DFT results

[r2SCAN on HSE06 geometries] m-HfO2, zirconium–lutetium defect pair (Zr_{Hf}–Lu_{Hf}), charge 0, spin 1/2, about C1 symmetry, nucleus: O with 3 Hf at 2.04 to 2.17 Å, 2.7 Å from the atom with the most spin (remark: in a test radical the isotropic part was over 25% off the all-electron value): a_iso(¹⁷O) = -15.0 MHz, axial component of the ¹⁷O hyperfine tensor, (A∥ − A_iso)/2 = -15.3 MHz
[DFT-HSE06] alpha-Al2O3, sulfur-on-oxygen substitution (S_{O}), charge +1, spin 1/2, about C2 symmetry, nucleus: O with 4 Al at 1.83 to 1.98 Å, 2.91 Å from the atom with the most spin, mean of 2 alike (remark: this charge is never the stable one): a_iso(¹⁷O) = -2.35 MHz, axial component of the ¹⁷O hyperfine tensor, (A∥ − A_iso)/2 = -2.22 MHz, N↑ − N↓ in the atom's Voronoi cell = 0.012 electrons, PAW-sphere p spin population of the atom = 0.010 electrons